{"formula": "TiN gate on 2.2-nm-thick HfO2 and 0.7-nm-thick SiO2 with 3 oxygen-plane and 4 contact-plane vacancies, a capping plane containing 1 Al and 2 Zr, and a second plane containing 2 O", "xc": "Tsu-Esaki tunnelling with the PBEsol/HSE06 barrier and PBEsol band mass", "log10 of the gate leakage [A/cm²]": -3.50}